formula & space group & case & theory & remark & result & lab value \\
\hline
MgZnO2 & P3m1 & +2% biaxial strain in the (0001) plane & rigid-ion Morse (force field) & - & wavenumber of the lowest-lying optical phonon at the Brillouin zone centre (negative if imaginary) 155.4 cm-1 & - \\
CoHf2 & Fm-3m & - & RPBE & - & wavenumber of the lowest-lying optical phonon at the Brillouin zone centre (negative if imaginary) 152.2 cm-1 & - \\
K2AgInF6 & Fm-3m & - & PBEsol & - & wavenumber of the lowest-lying optical phonon at the Brillouin zone centre (negative if imaginary) -100.8 cm-1; average high-frequency dielectric constant 2.512; long-wavelength index of refraction (isotropic average) 1.585; double refraction (ne − no) 0.000 & - \\
Sr2AgInO4 & P4/mmm & on the lattice of Ba2AgInO4 & PBE & - & wavenumber of the lowest-lying optical phonon at the Brillouin zone centre (negative if imaginary) -99.19 cm-1 & - \\
LiPO2 & P3m1 & - & SevenNet-0+D3(BJ) (machine-learned potential) & - & wavenumber of the lowest-lying optical phonon at the Brillouin zone centre (negative if imaginary) -313.0 cm-1 & - \\
hexagonal sodium antimonide & P63/mmc & +0.75% biaxial strain in the (0001) plane & PBEsol & - & wavenumber of the lowest-lying optical phonon at the Brillouin zone centre (negative if imaginary) 46.11 cm-1 & - \\
Zr2Rh & I4/mcm & -2.25% biaxial strain in the (001) plane, other dimensions held & r2SCAN & - & wavenumber of the lowest-lying optical phonon at the Brillouin zone centre (negative if imaginary) 97.05 cm-1 & - \\
AlInGa4As6 & Cm & +3.6% biaxial strain in the (001) plane & PBEsol & - & wavenumber of the lowest-lying optical phonon at the Brillouin zone centre (negative if imaginary) 55.01 cm-1 & - \\
4H-zinc sulfide & - & +3% shear strain between [11-20] and [1-100] & PBEsol & - & wavenumber of the lowest-lying optical phonon at the Brillouin zone centre (negative if imaginary) 54.48 cm-1; average high-frequency dielectric constant 6.068 & unstrained ZnS (phase not stated): electronic permittivity = 5.2 (optical dielectric constant) \\
GaAl5P5Sb & Cm & - & GFN1-xTB (tight binding) & - & wavenumber of the lowest-lying optical phonon at the Brillouin zone centre (negative if imaginary) 39.31 cm-1 & - \\
wurtzite copper hydride & - & -1% biaxial strain in the (10-10) plane & PBE & - & wavenumber of the lowest-lying optical phonon at the Brillouin zone centre (negative if imaginary) 88.34 cm-1 & - \\
Ir4Pd4GeSi7 & Pm & - & PET-OMat-S (machine-learned potential) & - & wavenumber of the lowest-lying optical phonon at the Brillouin zone centre (negative if imaginary) 59.11 cm-1 & - \\
Rb2PtC2 & P-3m1 & - & PBEsol & - & wavenumber of the lowest-lying optical phonon at the Brillouin zone centre (negative if imaginary) 36.79 cm-1 & - \\
InGaMgO4 & R3m & - & PBEsol & - & wavenumber of the lowest-lying optical phonon at the Brillouin zone centre (negative if imaginary) 98.01 cm-1; average high-frequency dielectric constant 4.014; long-wavelength index of refraction (isotropic average) 2.003; double refraction (ne − no) -0.054 & - \\
lead chloride & - & isolated sheet, on the lattice of PbBr2 & PET-OMAD-S (machine-learned potential) & - & wavenumber of the lowest-lying optical phonon at the Brillouin zone centre (negative if imaginary) 76.91 cm-1 & - \\
LuTaSe4 & P-4m2 & - & PBE & - & wavenumber of the lowest-lying optical phonon at the Brillouin zone centre (negative if imaginary) -77.80 cm-1 & - \\
Ga2TeSe & - & isolated sheet & LDA & - & wavenumber of the lowest-lying optical phonon at the Brillouin zone centre (negative if imaginary) 49.44 cm-1 & - \\
Pd2Au3Bi2Si3 & P2/m & - & PET-OMat-S (machine-learned potential) & doubtful: it relaxed to a cell whose proportions differ from the given one's by over 8% & wavenumber of the lowest-lying optical phonon at the Brillouin zone centre (negative if imaginary) -81.24 cm-1 & - \\
LiCuSb & P63mc & - & PBEsol & - & wavenumber of the lowest-lying optical phonon at the Brillouin zone centre (negative if imaginary) 47.61 cm-1 & - \\
hexagonal diamond silicon & - & - & PBEsol & - & wavenumber of the lowest-lying optical phonon at the Brillouin zone centre (negative if imaginary) 94.59 cm-1 & - \\
YLuAl2O6 & P-3m1 & -2.4% biaxial strain in the (0001) plane & MACE-MPA-0 (machine-learned potential) & - & wavenumber of the lowest-lying optical phonon at the Brillouin zone centre (negative if imaginary) 93.86 cm-1 & - \\
Sr2GeTiO6 & P-3m1 & - & SevenNet-l3i5 (machine-learned potential) & - & wavenumber of the lowest-lying optical phonon at the Brillouin zone centre (negative if imaginary) -94.16 cm-1 & - \\
CaPd2As2 & I4/mmm & +2% biaxial strain in the (001) plane & SevenNet-l3i5 (machine-learned potential) & - & wavenumber of the lowest-lying optical phonon at the Brillouin zone centre (negative if imaginary) -38.83 cm-1 & - \\
Zr4GeO10 & R-3m & - & rigid-ion Morse (force field) & - & wavenumber of the lowest-lying optical phonon at the Brillouin zone centre (negative if imaginary) -164.6 cm-1 & - \\
Mn2SSe & R-3m & +4.5% biaxial strain in the (0001) plane, other dimensions held & SevenNet-0 (machine-learned potential) & - & wavenumber of the lowest-lying optical phonon at the Brillouin zone centre (negative if imaginary) 93.85 cm-1 & - \\
PtSe2 & - & sheet & PBEsol & - & wavenumber of the lowest-lying optical phonon at the Brillouin zone centre (negative if imaginary) 178.5 cm-1 & - \\
Li2PdAl & F-43m & on the lattice of Li2AgAl & r2SCAN & - & wavenumber of the lowest-lying optical phonon at the Brillouin zone centre (negative if imaginary) 145.9 cm-1 & - \\
rutile (titanium dioxide) & - & +1.8% shear strain between [110] and [001] & vdW-DF & - & wavenumber of the lowest-lying optical phonon at the Brillouin zone centre (negative if imaginary) -138.4 cm-1 & - \\
BaPbHf2O6 & P4/mmm & -4.5% biaxial strain in the (001) plane & PBEsol & - & wavenumber of the lowest-lying optical phonon at the Brillouin zone centre (negative if imaginary) -165.3 cm-1 & - \\
Ge2Si & C2/m & -0.5% biaxial strain in the (001) plane & PET-MAD-S 1.6 (machine-learned potential) & - & wavenumber of the lowest-lying optical phonon at the Brillouin zone centre (negative if imaginary) 90.94 cm-1 & - \\
orthorhombic barium iodide & - & - & PBEsol & - & wavenumber of the lowest-lying optical phonon at the Brillouin zone centre (negative if imaginary) 29.57 cm-1 & - \\
tetragonal barium titanate & - & -0.75% biaxial strain in the (100) plane & PBEsol & - & wavenumber of the lowest-lying optical phonon at the Brillouin zone centre (negative if imaginary) -150.4 cm-1; average high-frequency dielectric constant 6.372; long-wavelength index of refraction (isotropic average) 2.524 & unstrained BaTiO3 (P4mm): electronic permittivity = 5.8 (square of refractive index), refractive index = 2.365 (at 546 nm) \\